Computed values

[r2SCAN+rVV10] Ba₂CuGa₃ in P6̄m2, No. 187 (remark: the magnetic order is undecided): magnetization M = 0.05 μ_B/atom
[r2SCAN+rVV10] Sc3TiRh4AsTe3 in I222: atomic volume = 19.5 Å3/atom